{"compound": "Li3MnTaO6", "space_group": "C2", "method": "r2SCAN+U shifted to the HSE06 gap", "threshold energy for direct absorption of 1 per micrometer [eV]": 4.01, "computed absorption onset energy minus bandgap [eV]": 0.23, "threshold energy for direct absorption of 10 per micrometer [eV]": 4.25, "optical absorption coefficient for vertical transitions at a wavelength of 589 nm [per μm]": 0.00, "limiting efficiency of a 0.5-micrometre-thick solar cell based on the direct absorption spectrum [%]": 0.0}
{"compound": "barium scandium neptunium sulfide Ba₂ScNpS₆", "space_group": "P2₁/c", "method": "r2SCAN+rVV10", "electron mass 17° off the ab-plane normal [m₀]": 1.7, "electron effective mass m_e* at 17° from a [m₀]": 3.7}
{"compound": "silver bismuth tin telluride AgBiSn₂Te₄", "space_group": "P2/m", "method": "r2SCAN+rVV10", "Te 5p partial density of states at the Fermi level per eV per Te atom": 0.086}
{"compound": "radium promethium palladium oxide RaPm₂PdO₅", "space_group": "P4/mbm", "method": "r2SCAN", "nearest-neighbour bond length d(Pd–O) [angstrom]": 2.01, "nearest-neighbour bond length d(Pm–O) [angstrom]": 2.32, "nearest-neighbour bond length d(Ra–O) [angstrom]": 2.97}
{"compound": "NbPd₂Pt₉ intermetallic", "space_group": "P4/mmm", "method": "r2SCAN", "Nb 4d PDOS per atom integrated over occupied states": 4.0, "DOS-weighted average of E − E_F over occupied Nb 4d states [eV]": -4.04, "Pd 4d PDOS per atom integrated over occupied states": 9.3, "DOS-weighted average of E − E_F over occupied Pd 4d states [eV]": -2.70, "Pt 5d PDOS per atom integrated over occupied states": 8.9, "DOS-weighted average of E − E_F over occupied Pt 5d states [eV]": -3.52}
{"compound": "Ru₃PdGa₄ intermetallic", "space_group": "Pmmm", "method": "r2SCAN", "reflectance at a wavelength of 450 nm [%]": 47, "reflectance at a wavelength of 550 nm [%]": 47, "reflectance at a wavelength of 633 nm [%]": 47, "reflectance at a wavelength of 650 nm [%]": 47}
{"compound": "lanthanum yttrium aluminum oxide LaY₃Al₄O₁₂", "space_group": "R32", "method": "r2SCAN shifted to the HSE06 gap", "long-wavelength refractive index": 1.94, "electronic contribution to the dielectric constant": 3.77, "optical constant n at 589 nm": 1.97, "birefringence in the long-wavelength limit": 0.039, "double refraction for 589 nm light": 0.040, "V-number": 55}
{"compound": "Ni3Sb", "space_group": "Pmmn", "method": "r2SCAN", "K_0 [GPa]": 189}
{"compound": "Zr₃Pd intermetallic", "space_group": "Cmcm", "method": "r2SCAN", "worst-axis ρ_0λ [×10⁻¹⁶ Ω m²]": 25.2}
{"compound": "Ba₂CuAu₆Ga intermetallic", "space_group": "R-3m", "method": "r2SCAN", "DOS at the Fermi level (SOC included) [per eV per atom]": 0.37}
{"compound": "CaAu₁₀Sn intermetallic", "space_group": "Pmmm", "method": "r2SCAN", "average Ca Bader charge [e]": 1.54, "average Au Bader charge [e]": -0.22, "average Sn Bader charge [e]": 0.69}
{"compound": "Sc3Zn3O", "space_group": "Fd-3m", "method": "r2SCAN", "L* value": 75, "CIELAB a* (+ red, − green)": 5, "yellowness (b*)": 7, "chroma C*": 9}
{"compound": "La8AuGe5", "space_group": "I-4", "method": "r2SCAN", "formation enthalpy [eV atom⁻¹]": -0.9}
{"compound": "ZrPd₆Pt₂ intermetallic", "space_group": "C2/m", "method": "r2SCAN", "width of the photon-energy range with hyperbolic dispersion [eV]": 0.00, "interband ε_2 averaged over 800–2500 nm": 57}
{"compound": "Ca2ZrTiGe2O10", "space_group": "P-1", "method": "r2SCAN", "second-order elastic constant C24 [GPa]": 18.5, "second-order elastic constant C25 [GPa]": 11.1, "second-order elastic constant C26 [GPa]": -16.6, "second-order elastic constant C34 [GPa]": -16.6, "second-order elastic constant C35 [GPa]": 5.7, "second-order elastic constant C36 [GPa]": -4.2}
{"compound": "Mg₆AgZn intermetallic", "space_group": "I4/mmm", "method": "r2SCAN", "Re ε_r at 633 nm wavelength": -32, "imaginary relative permittivity (2nk) at 633 nm": 16}